Computed values

Pb2Sn2SeS3 in P4/mmm; BLYP; bulk modulus 45 GPa